Simulation summary

r²SCAN gives KCuZnTe2 [Pnma] (elements: Cu and K) (remark: another defect is cheaper) a minimum Cu/K site-exchange energy of 2.65 eV.